First-principles data

Formula & Case & Method & Remark & Result \\
\hline
non-crystalline HfO2 with 6.7 surface OH groups per square nanometer & (cyclopentadienyl)trimethoxohafnium adsorbed on a full inhibitor layer of (dimethylamino)trimethylsilane (bound by SiMe3(NMe2) + H* → SiC3H9* + C2H7N; 2.5 per nm²), less one molecule per cell,, A = 1.19 nm² per cell & transition-state theory on rev-vdW-DF2//r²SCAN+rVV10 & not checked against measurements; one patch of a glass that a learned potential made; with estimated vibrations & Arrhenius Ea for molecular desorption at 250 °C 1.15 eV; log10 of the rate constant for non-dissociative desorption in s⁻¹ at 150 °C 9.5; log10 of the rate constant for non-dissociative desorption in s⁻¹ at 250 °C 12.1 \\
amorphous Ta2O5 with 4.7 OH/nm² after O-H* + Ru(cymene)(chd) → O-Ru(cymene)(chd·H)* & H2 adsorbed, A = 1.27 nm² per cell & transition-state theory on optB88-vdW//r²SCAN+rVV10 & not checked against measurements; one patch of a glass that a learned potential made; the slab has a lower form & Arrhenius Ea for molecular desorption at 250 °C 0.06 eV; log10 of the rate constant for non-dissociative desorption in s⁻¹ at 150 °C 12.7; log10 of the rate constant for non-dissociative desorption in s⁻¹ at 250 °C 12.8; log10 of the rate constant for non-dissociative desorption in s⁻¹ at 350 °C 12.9; log10 of the rate constant for non-dissociative desorption in s⁻¹ at 450 °C 12.9 \\
wurtzite CoO(0001) with 5.7 bridging OH per nm² (a model of cobalt's native oxide), carrying the product of O-H* + RuCpEt(CO)2 → O-RuEt(CO)2* + CpH & H2 adsorbed, 1.40 nm² cell & transition-state theory on r²SCAN+rVV10 & not checked against measurements & Arrhenius Ea for molecular desorption at 250 °C 0.03 eV; log10 of the pre-exponential for desorption of the adsorbed molecule without reaction, in s⁻¹, at 250 °C 13.1; log10 of the rate constant for non-dissociative desorption in s⁻¹ at 150 °C 12.7; log10 of the rate constant for non-dissociative desorption in s⁻¹ at 250 °C 12.8; log10 of the rate constant for non-dissociative desorption in s⁻¹ at 350 °C 12.8; log10 of the rate constant for non-dissociative desorption in s⁻¹ at 450 °C 12.9 \\
non-crystalline SiO2 with 4.1 surface OH groups per square nanometer & bis(N,N'-diisopropylacetamidinato)cobalt adsorbed, A = 1.45 nm² per cell & transition-state theory on optB88-vdW//r²SCAN+rVV10 & not checked against measurements; one patch of a glass that a learned potential made; the slab has a lower form & Arrhenius Ea for molecular desorption at 250 °C 1.77 eV; log10 of the rate constant for non-dissociative desorption in s⁻¹ at 150 °C -0.1; log10 of the rate constant for non-dissociative desorption in s⁻¹ at 250 °C 4.0; log10 of the rate constant for non-dissociative desorption in s⁻¹ at 350 °C 6.7; log10 of the rate constant for non-dissociative desorption in s⁻¹ at 450 °C 8.7 \\
amorphous WO3 surface bearing 4.1 OH groups per square nanometer, a model of the native oxide on W metal & HfCl4 adsorbed on a full inhibitor layer of butylphosphonic acid (bound by BuPO3H2 + OH* → PC4H10O3* + H2O; 1.4 per nm²), A = 1.46 nm² per cell & transition-state theory on rev-vdW-DF2//r²SCAN+rVV10 & not checked against measurements; one patch of a glass that a learned potential made; the adsorbed precursor has a lower state, perhaps behind a barrier; with estimated vibrations & Arrhenius Ea for molecular desorption at 250 °C 0.90 eV; log10 of the rate constant for non-dissociative desorption in s⁻¹ at 150 °C 6.7; log10 of the rate constant for non-dissociative desorption in s⁻¹ at 250 °C 8.8; log10 of the rate constant for non-dissociative desorption in s⁻¹ at 350 °C 10.1 \\
amorphous MoO3 with 4.1 OH/nm² (model of the native oxide on Mo) & tricarbonyl(trimethylenemethane)ruthenium adsorbed on a full inhibitor layer of aniline (bound by aniline + OH* → C6H6N* + H2O; 2.7 per nm²), less one molecule per cell,, A = 1.46 nm² per cell & transition-state theory on optB88-vdW//r²SCAN+rVV10 & not checked against measurements; one patch of a glass that a learned potential made; with estimated vibrations & Arrhenius Ea for molecular desorption at 250 °C 1.10 eV; log10 of the rate constant for non-dissociative desorption in s⁻¹ at 150 °C 4.4; log10 of the rate constant for non-dissociative desorption in s⁻¹ at 250 °C 6.9; log10 of the rate constant for non-dissociative desorption in s⁻¹ at 350 °C 8.6 \\
clean Cu(111) surface & bis(ethylcyclopentadienyl)ruthenium adsorbed on a full inhibitor layer of 1-hexene (bound by BuCHCH2 → C6H11* + ½ H2; 2.7 per nm²), less one molecule per cell,, A = 1.48 nm² per cell & transition-state theory on rev-vdW-DF2//r²SCAN+rVV10 & not checked against measurements; the inhibitors move aside, over an unknown barrier; with estimated vibrations & Arrhenius Ea for molecular desorption at 250 °C 0.92 eV; log10 of the rate constant for non-dissociative desorption in s⁻¹ at 150 °C 7.2; log10 of the rate constant for non-dissociative desorption in s⁻¹ at 250 °C 9.3; log10 of the rate constant for non-dissociative desorption in s⁻¹ at 350 °C 10.7 \\
Si(100)-(2×1), with one NH2 and one H on each dimer, and every NH2 on the same side of the row & HfCl4 adsorbed on a full inhibitor layer of butanethiol (bound by BuSH + NH2* → C4H9S* + NH3; 3.4 per nm²), less one molecule per cell,, 1.18 nm² cell & transition-state theory on r²SCAN+rVV10 & not checked against measurements; with estimated vibrations & Arrhenius Ea for molecular desorption at 250 °C 1.40 eV; log10 of the pre-exponential for desorption of the adsorbed molecule without reaction, in s⁻¹, at 250 °C 18.2; log10 of the rate constant for non-dissociative desorption in s⁻¹ at 150 °C 1.5; log10 of the rate constant for non-dissociative desorption in s⁻¹ at 250 °C 4.7; log10 of the rate constant for non-dissociative desorption in s⁻¹ at 350 °C 6.9 \\
wurtzite-phase ZnO(0001) hydroxylated to a coverage of 5.6 bridge-bonded OH per nm² & bis(ethylcyclopentadienyl)ruthenium adsorbed on a full inhibitor layer of (dimethylamino)trimethylsilane (bound by SiMe3(NMe2) + H* → SiC3H9* + C2H7N; 2.8 per nm²), less one molecule per cell,, A = 1.44 nm² per cell & transition-state theory on HSE06-D3(BJ)//r²SCAN+rVV10 & not checked against measurements; the polar slab has an unscreened field; with estimated vibrations & Arrhenius Ea for molecular desorption at 250 °C 0.97 eV; log10 of the rate constant for non-dissociative desorption in s⁻¹ at 150 °C 6.7; log10 of the rate constant for non-dissociative desorption in s⁻¹ at 250 °C 8.9; log10 of the rate constant for non-dissociative desorption in s⁻¹ at 350 °C 10.4 \\
clean Co(0001) surface & MoCl5 adsorbed on a full inhibitor layer of ethanol (bound by EtOH → C2H5O* + ½ H2; 5.4 per nm²), A = 1.47 nm² per cell & transition-state theory on r²SCAN+rVV10 & not checked against measurements; it binds more strongly between the inhibitors; the adsorbed precursor is ionized, so this holds only at about one per cell; with estimated vibrations & Arrhenius Ea for molecular desorption at 400 °C 1.76 eV; log10 of the pre-exponential for desorption of the adsorbed molecule without reaction, in s⁻¹, at 400 °C 16.8; log10 of the rate constant for non-dissociative desorption in s⁻¹ at 250 °C -0.1; log10 of the rate constant for non-dissociative desorption in s⁻¹ at 400 °C 3.7; log10 of the rate constant for non-dissociative desorption in s⁻¹ at 550 °C 6.1 \\
bare Pt(111) & bis(acetylacetonato)dioxomolybdenum adsorbed, 1.67 nm² cell & transition-state theory on r²SCAN+rVV10 & - & Arrhenius Ea for molecular desorption at 250 °C 2.66 eV; log10 of the pre-exponential for desorption of the adsorbed molecule without reaction, in s⁻¹, at 250 °C 23.8; log10 of the rate constant for non-dissociative desorption in s⁻¹ at 150 °C -7.9; log10 of the rate constant for non-dissociative desorption in s⁻¹ at 250 °C -1.8; log10 of the rate constant for non-dissociative desorption in s⁻¹ at 350 °C 2.3; log10 of the rate constant for non-dissociative desorption in s⁻¹ at 450 °C 5.2 \\
a-Si3N4 with 4.3 F/nm² and 4.3 NH/nm² & (1-ethyl-1,4-cyclohexadiene)(ethylbenzene)ruthenium adsorbed, A = 1.16 nm² per cell & transition-state theory on r²SCAN+rVV10 & not checked against measurements; crowded by its periodic images; one patch of a glass that a learned potential made; the slab has a lower form & Arrhenius Ea for molecular desorption at 250 °C 0.85 eV; log10 of the pre-exponential for desorption of the adsorbed molecule without reaction, in s⁻¹, at 250 °C 18.3; log10 of the rate constant for non-dissociative desorption in s⁻¹ at 150 °C 8.1; log10 of the rate constant for non-dissociative desorption in s⁻¹ at 250 °C 10.1; log10 of the rate constant for non-dissociative desorption in s⁻¹ at 350 °C 11.4; log10 of the rate constant for non-dissociative desorption in s⁻¹ at 450 °C 12.3 \\
clean TiN(100) & Mo(CO)6 adsorbed on a full inhibitor layer of octylphosphonic acid (bound by OctPO3H2 → PC8H18O3* + ½ H2; 5.0 per nm²), less one molecule per cell,, A = 1.78 nm² per cell & transition-state theory on optB88-vdW//r²SCAN+rVV10 & not checked against measurements; with estimated vibrations & Arrhenius Ea for molecular desorption at 250 °C 0.58 eV; log10 of the rate constant for non-dissociative desorption in s⁻¹ at 150 °C 9.4; log10 of the rate constant for non-dissociative desorption in s⁻¹ at 250 °C 10.8; log10 of the rate constant for non-dissociative desorption in s⁻¹ at 350 °C 11.7 \\
hydrogen-passivated Si0.5Ge0.5(100)-(2×1) surface with a single H on every dimer atom & tetrakis(ethylmethylamido)hafnium adsorbed, A = 1.22 nm² per cell & transition-state theory on ωB97M-V//r²SCAN+rVV10 & not checked against measurements; crowded by its periodic images; one random arrangement of the alloy & Arrhenius Ea for molecular desorption at 250 °C 0.92 eV; log10 of the rate constant for non-dissociative desorption in s⁻¹ at 150 °C 8.5; log10 of the rate constant for non-dissociative desorption in s⁻¹ at 250 °C 10.6; log10 of the rate constant for non-dissociative desorption in s⁻¹ at 350 °C 12.0; log10 of the rate constant for non-dissociative desorption in s⁻¹ at 450 °C 13.0 \\
bare W(110) & MoCl5 adsorbed on a full inhibitor layer of benzoic acid (bound by PhCOOH → C7H5O2* + ½ H2; 2.0 per nm²), less one molecule per cell,, 1.48 nm² cell & transition-state theory on rev-vdW-DF2//r²SCAN+rVV10 & not checked against measurements; with estimated vibrations & Arrhenius Ea for molecular desorption at 400 °C 6.18 eV; log10 of the rate constant for non-dissociative desorption in s⁻¹ at 250 °C -40.9; log10 of the rate constant for non-dissociative desorption in s⁻¹ at 400 °C -27.6; log10 of the rate constant for non-dissociative desorption in s⁻¹ at 550 °C -19.2 \\
bare cubic-phase TaN(100) with a distortion & (cyclopentadienyl)tris(dimethylamido)hafnium adsorbed, A = 1.54 nm² per cell & transition-state theory on optB88-vdW//r²SCAN+rVV10 & not checked against measurements; a structure isn't fully relaxed; includes a rearrangement of the surface; its electronic state is in doubt; the ideal slab's distortion is peculiar to this cell & Arrhenius Ea for molecular desorption at 250 °C 3.08 eV; log10 of the rate constant for non-dissociative desorption in s⁻¹ at 150 °C -13.1; log10 of the rate constant for non-dissociative desorption in s⁻¹ at 250 °C -6.1; log10 of the rate constant for non-dissociative desorption in s⁻¹ at 350 °C -1.3; log10 of the rate constant for non-dissociative desorption in s⁻¹ at 450 °C 2.1 \\
hydroxylated rutile SnO2 (110) slab with 4.7 terminal OH/nm² and 4.7 bridging OH/nm² & tricarbonyl(trimethylenemethane)ruthenium adsorbed on a full inhibitor layer of (dimethylamino)trimethylsilane (bound by SiMe3(NMe2) + H* → SiC3H9* + C2H7N; 2.3 per nm²), less one molecule per cell,, A = 1.29 nm² per cell & transition-state theory on HSE06-D3(BJ)//r²SCAN+rVV10 & not checked against measurements; sensitive to the slab's thickness; with estimated vibrations & Arrhenius Ea for molecular desorption at 250 °C 0.64 eV; log10 of the rate constant for non-dissociative desorption in s⁻¹ at 150 °C 9.9; log10 of the rate constant for non-dissociative desorption in s⁻¹ at 250 °C 11.4; log10 of the rate constant for non-dissociative desorption in s⁻¹ at 350 °C 12.3 \\
bare Ru(0001) & HfCl4 adsorbed on a full inhibitor layer of p-toluidine (bound by toluidine → C7H8N* + ½ H2; 1.9 per nm²), less one molecule per cell,, 1.57 nm² cell & transition-state theory on optB88-vdW//r²SCAN+rVV10 & not checked against measurements; with estimated vibrations & Arrhenius Ea for molecular desorption at 250 °C 2.58 eV; log10 of the rate constant for non-dissociative desorption in s⁻¹ at 150 °C -13.2; log10 of the rate constant for non-dissociative desorption in s⁻¹ at 250 °C -7.3; log10 of the rate constant for non-dissociative desorption in s⁻¹ at 350 °C -3.3 \\
non-crystalline Al2O3 with 7.2 surface OH groups per square nanometer & MoCl5 adsorbed on a full inhibitor layer of octylphosphonic acid (bound by OctPO3H2 → OctPO3H2*; 4.5 per nm²), less one molecule per cell,, A = 1.11 nm² per cell & transition-state theory on rev-vdW-DF2//r²SCAN+rVV10 & not checked against measurements; one patch of a glass that a learned potential made; the reference layer relaxed to a lower form; the slab has a lower form; with estimated vibrations & Arrhenius Ea for molecular desorption at 400 °C 0.77 eV; log10 of the rate constant for non-dissociative desorption in s⁻¹ at 250 °C 9.1; log10 of the rate constant for non-dissociative desorption in s⁻¹ at 400 °C 10.8; log10 of the rate constant for non-dissociative desorption in s⁻¹ at 550 °C 11.8 \\
clean Ir(111) surface & tricarbonyl(trimethylenemethane)ruthenium adsorbed on a full inhibitor layer of (dimethylamino)trimethylsilane (bound by SiMe3(NMe2) → SiC5H14N* + ½ H2; 1.9 per nm²), less one molecule per cell,, A = 1.59 nm² per cell & transition-state theory on r²SCAN+rVV10 & not checked against measurements; with estimated vibrations & Arrhenius Ea for molecular desorption at 250 °C 1.34 eV; log10 of the pre-exponential for desorption of the adsorbed molecule without reaction, in s⁻¹, at 250 °C 18.9; log10 of the rate constant for non-dissociative desorption in s⁻¹ at 150 °C 2.9; log10 of the rate constant for non-dissociative desorption in s⁻¹ at 250 °C 6.0; log10 of the rate constant for non-dissociative desorption in s⁻¹ at 350 °C 8.0 \\
clean Mo(110) surface & AlCl3 adsorbed on a full inhibitor layer of butanethiol (bound by BuSH → C4H9S* + ½ H2; 5.9 per nm²), less one molecule per cell,, A = 1.54 nm² per cell & transition-state theory on r²SCAN+rVV10 & not checked against measurements; it binds more strongly between the inhibitors; with estimated vibrations & Arrhenius Ea for molecular desorption at 250 °C 0.40 eV; log10 of the pre-exponential for desorption of the adsorbed molecule without reaction, in s⁻¹, at 250 °C 16.9; log10 of the rate constant for non-dissociative desorption in s⁻¹ at 150 °C 12.1; log10 of the rate constant for non-dissociative desorption in s⁻¹ at 250 °C 13.0 \\
hydroxylated monoclinic ZrO2(-111), with 4.5 bridging OH per nm², carrying the product of O-H* + Ru(PhEt)(Et-chd) → O-Ru(PhEt)(Et-chd·H)* & H2 adsorbed, A = 1.33 nm² per cell & transition-state theory on ωB97M-V//r²SCAN+rVV10 & not checked against measurements & Arrhenius Ea for molecular desorption at 250 °C 0.18 eV; log10 of the rate constant for non-dissociative desorption in s⁻¹ at 150 °C 11.7; log10 of the rate constant for non-dissociative desorption in s⁻¹ at 250 °C 12.2; log10 of the rate constant for non-dissociative desorption in s⁻¹ at 350 °C 12.4; log10 of the rate constant for non-dissociative desorption in s⁻¹ at 450 °C 12.6 \\